DFT results

Compound	Symmetry	System	Theory	Calculated band gap [eV]	observed
tetragonal Cd1 O2 Zn1	P-4m2, no. 115	+2.4% biaxial strain in the (001) plane, other dimensions held	r2SCAN+D3(BJ)	0.37	-
alpha-Ta5Si3	I4/mcm, no. 140	-0.8% biaxial strain in the (001) plane	DFT (r2SCAN)	0.00	unstrained Ta5Si3 (I4/mcm): band gap 0 eV (metallic, no gap)
tetragonal Pb1 Se1 Sn1 Te1	P4/mmm, no. 123	+3.6% biaxial strain in the (001) plane, other dimensions held	DFT (LDA)	0.00	-
monoclinic Hg3 Mg3 S4 Se2	Cm, no. 8	-	PBE0@PBE	1.75	-
monoclinic As2 Ga3 P1	Cc, no. 9	+2.25% biaxial strain in the (010) plane	GLLB-SC	1.06	-
monoclinic Ge1 N4 Sn1 Zn2	Pc, no. 7	-	HSE03	1.68	-
cubic N1 Zr1	F-43m, no. 216	-	LAK	0.00	N1 Zr1 (NaCl type, Fm-3m): band gap 0 eV (a metal, no gap)
rock-salt CsF	-	-	GW (G0W0@PBE)	8.07	band gap 10.0 eV